First-principles data

Formula, Case, Theory, Remark, Result
cobalt-doped tetragonal Hf₀.₅Zr₀.₅O₂ (space group P42/nmc) with Co on 3.12% of its cation sites and compensating vacancies on 1.56% of its O sites, "relaxed lattice parameters and positions (zero stress), one Zr₁₆Hf₁₅CoO₆₃ SQS, no configurational averaging", LDA, not checked against measurements, shortest edge length of the pseudo-cubic unit cell 5.017 Å; intermediate pseudocubic lattice constant 5.018 Å; length of the longest pseudocubic cell edge 5.094 Å
reaction Ni(dmap)* → Ni(CH3N(CH3)CHCH(CH3)O)* + H* on Ni/Si-terminated NiSi(111), dmap: 1-dimethylamino-2-propoxide, optB88-vdW//rev-vdW-DF2, this method puts whole depositions too far uphill, "reaction energy relative to isolated adsorbed species, without coadsorbate interactions 0.22 eV"
the 180° domain wall on (100) in polar orthorhombic (Pca21) ZrO2, with the tetragonal pattern reversed and the polar layers shifted by half a cell, r2SCAN, not checked against measurements, "domain-wall energy 754.4 mJ/m²; barrier for the whole wall to move one step, with oxygen staying in its cation tetrahedron 244.7 mJ/m²; polarization change across the domain wall, O staying in its cation tetrahedron 103.1 μC/cm2"
glassy SiO₂, "reaction Si-O + HF → Si-F + H-O of one molecule with one Si-O bond, attack at the Si of one SiO4 unit, 1.63 Å bond taken as typical, leaving O shared by 2 Si with a bridging angle of 126°", r2SCAN+rVV10, this method missed its lab check on reaction energies; a learned potential made the glass, overall reaction energy from the free gas molecule and guest-free glass to the product (negative if downhill) 0.20 eV
gaseous CFI⁻, "doublet, anion of: fluoroiodomethylene", ωB97X-D3(BJ), -, harmonic wavenumber of normal mode 1 of 3 in order of increasing frequency 152 cm^-1; harmonic wavenumber of normal mode 2 of 3 in order of increasing frequency 365 cm^-1; harmonic wavenumber of normal mode 3 of 3 in order of increasing frequency 994 cm^-1
native copper oxide modeled as Cu₂O(100) with 5.6 bridging OH nm⁻², "reaction AlMe3 → AlMe2* + Me* (AlMe3 = trimethylaluminium), 1.43 nm² of surface per supercell", optB88-vdW//r2SCAN+rVV10, r2SCAN+rVV10 missed its lab check on barriers; the saddle covers only part of the step, reaction barrier from the adsorbed state 1.12 eV; energy of the transition state with respect to the separated reactants -0.19 eV
CH₂OH* → CH₂* + OH* on Si-terminated Mo₃Si(110), -, rev-vdW-DF2, not checked against measurements, "reaction energy relative to isolated adsorbed species, without coadsorbate interactions -0.77 eV"
amorphous HfO₂ with 6.7×10¹⁴ OH/cm², "reaction O-H* + Hf(MeCp)2Me2 → O-Hf(MeCp)Me2* + MeCpH (Hf(MeCp)2Me2 = dimethylbis(methylcyclopentadienyl)hafnium) at a full inhibitor layer of bis(dimethylamino)dimethylsilane (bound by SiMe2(NMe2)2 + H* → SiC4H12N* + C2H7N; 1.7 per nm²), in-plane cell area 1.19 nm², pressure of the gas 10 Pa", transition-state theory on r2SCAN+rVV10, "not checked against measurements; a higher saddle may lie on the way; a surface atom is drawn up, over an unknown barrier; an unconfirmed saddle; crowded by its periodic images; one patch of a glass that a learned potential made; with estimated vibrations", "log₁₀ of the net reaction rate per surface site (s⁻¹) at 150 °C, side reactions ignored -34.2; log₁₀ of the net reaction rate per surface site (s⁻¹) at 250 °C, side reactions ignored -28.2; log₁₀ of the net reaction rate per surface site (s⁻¹) at 350 °C, side reactions ignored -24.1"